First-principles data

LAK on r2SCAN geometries run on melt-quenched amorphous InGaZnO4 (quench rate 270 K/ps), Ga atom (bonded to 4 O at 1.78 to 1.87 Å), quenched structure 7, no defects (remark: such values missed their lab check; a learned potential made the glass) finished: ⁷¹Ga C_Q = 17.1 MHz